Calculated properties

HSE12 run on GaSnTe (space group R-3m), sheet, 1 layer (remark: doubtful) finished: electron affinity = 4.38 eV
r2SCAN meta-GGA run on CaScTaIr2, (100) thin film, ~9 Å thick finished: density of states within about 0.2 eV of the Fermi level = 0.827 states/eV per atom
HSEsol run on TaNb11, (001) thin film, approximately 15 Å thick, with W on the outermost Nb sites finished: calculated band gap = 0.00 eV
HISS+SOC run on NbSiSe (space group P4/nmm) finished: calculated band gap = 0.00 eV